Q: What does GGA-PBEsol give for the L21 NiRh₂Sn (110) surface (6.5-Å-thick slab)?
A: The work function Φ is 4.75 eV.